Calculations on Mg7Al22O40 (magnesium aluminum oxide) (Cm, #8) with r2SCAN meta-GGA yield a volume of 9 A^3/atom.
With r2SCAN meta-GGA, we obtain for BaPt2Pb2 (P21/m) a volume of 26 A^3/atom.
With r2SCAN meta-GGA, we obtain for YTiSi (yttrium titanium silicide) (F-43m, #216) a volume of 23 A^3/atom.
With r2SCAN+U, we obtain for MoCrLaCaO6 (Pc, #7) a volume of 12 A^3/atom.